Calculated properties

ZnCd3S3Se (Cm), (010) facet, 8.1 Å slab by SevenNet-l3i5+D3(BJ) (machine-learned potential) => specific surface energy 0.46 J m-2
AlGe27C4 (Cm) by r²SCAN+D3(BJ) => DOS near E_F (about ±0.4 eV) 0.111 states/eV per atom